Calculated properties

* TiMoZrHfO₈ in P222, uniaxially strained by +0.8% along [010]: vdW-DF-cx net spin moment 0.17 μB/atom
* CuMnAl₄ in P4/mmm, using the Ti₄MnCu cell parameters: optB86b-vdW net spin moment 0.27 μB/atom
* AlNiPtMn in F4̄3m, at a pressure of 4 GPa: WC net spin moment 1.03 μB/atom
* Pt₃MnSe₈ in C2/m: HSE06 net spin moment 0.26 μB/atom
* Ni₂Co₂Fe in R3m, (0001) biaxial strain, ε = -0.75%: HSE06 net spin moment 1.78 μB/atom
* IrCs₂F₆ in Fm3̄m, (111) biaxial strain, ε = +3%: r2SCAN net spin moment 0.11 μB/atom
* full-Heusler GaCo₂Fe: r²SCAN+SOC net spin moment 1.29 μB/atom [experiment: saturation moment per atom 1.29 μB]
* HfFe2O in Cmmm, spins parallel: LDA net spin moment 1.24 μB/atom
* CrVF6 in R-3: r2SCAN net spin moment 0.62 μB/atom
* MnCoY₂O₆ in R3̄: vdW-DF-cx net spin moment 0.40 μB/atom
* NbFeBa₂O₆ in Fm3̄m: HSE06 (remark: not the ground state) net spin moment 0.50 μB/atom
* Li₂Co₅Fe in I4/mmm, uniaxial [100] strain of -2.4%, laterally clamped: PBEsol net spin moment 1.24 μB/atom
* MnBaSb₂O₈ in C2/m, 120° spin-spiral state: LDA net spin moment 0.00 μB/atom
* PdNi₄Co₃ in P2/m: PBEsol net spin moment 1.01 μB/atom
* TiNbCo4 in F-43m: PBEsol net spin moment 0.16 μB/atom
* AlNdH₆ in R3̄m: PBEsol (remark: not the ground state) net spin moment 0.38 μB/atom